Simulation summary

Hf3TiCN3 in P4/mmm, No. 123 / PBEsol / elastic constant C33 552.4 GPa / elastic constant C44 147.8 GPa / ν_H 0.227 / longitudinal sound velocity v_l (polycrystalline) 6.575 km/s / transverse sound velocity v_t of the polycrystalline aggregate 3.908 km/s / θ_D^el 576.9 K
barium hafnium oxide Ba4Hf3O10 in I4/mmm, No. 139 / PBEsol / elastic constant C33 257.6 GPa / elastic constant C44 61.88 GPa / ν_H 0.264 / longitudinal sound velocity v_l (polycrystalline) 5.599 km/s / transverse sound velocity v_t of the polycrystalline aggregate 3.173 km/s / θ_D^el 424.0 K